First-principles data

- tetragonal Pd₂ZnIn₂ (P4/mbm, No. 127), (100) facet, 10.3 Å film: rev-vdW-DF2 (remark: doubtful: it includes the strain energy of another functional's geometry) surface energy 1.37 J/m²
- rhombohedral CaHfN₂ (R3̄m, No. 166), Cd_Ca, 1 in 16: MS2 (remark: doubtful: it includes the strain energy of another functional's geometry) substitution energy 3.10 eV